Computed values

- Y2RuCo, (110) slab, about 7 Å thick: DFT-LDA N(E) within ~0.2 eV of EF 1.459 states/eV per atom, spin polarisation near the Fermi level -44.68 %, largest on-site spin moment 0.727 μB
- MgAu2O4 [C2/c], neutral vacant Mg site (Va_Mg), 28-atom cell, from the pure elements: HSE (remark: doubtful: it includes the strain energy of another functional's geometry) energy of formation 8.87 eV
- Sn2HgSe3 [C2/c]: r²SCAN (remark: doubtful: it includes the strain energy of another functional's geometry) formation energy from the elements -0.28 eV atom⁻¹
- Sc6Ru5 [Immm]: AM05 (remark: doubtful: it includes the strain energy of another functional's geometry) formation energy from the elements -0.38 eV atom⁻¹
- YHf2Rh3 [P4/mmm], (110) face, 9.1 Å film: r²SCAN mean distance to the closest neighbouring atom 2.718 Å, slab thickness between the outermost nuclei 7.473 Å, shortest interatomic distance d_min 2.589 Å
- BaSrCd2 [R3m]: r²SCAN N(E) within ~0.4 eV of EF 0.894 states/eV per atom
- monoclinic AlNbO4 [C2/m], Fe-for-Al substitution (Fe_Al), 12.5% Fe: PBEsol+DMFT maximum dynamically screened moment of a d shell in the paramagnetic state 4.673 μB, largest instantaneous d-electron local moment 4.704 μB
- TiNbCo4Ag2 [P-4m2]: PBEsol+DMFT maximum dynamically screened moment of a d shell in the paramagnetic state 0.330 μB, largest instantaneous d-electron local moment 1.767 μB